{"compound": "rutile tin dioxide", "space_group": "P42/mnm, no. 136", "system": "interstitial H atom", "method": "HSE06", "nearest-neighbour distance dNN of H (neighbour: O), charge +1 [Å]": 0.98}
{"compound": "zinc oxide (ZnO)", "system": "interstitial H atom", "method": "HSE06", "nearest-neighbour distance dNN of H (neighbour: O), charge +1 [Å]": 0.96}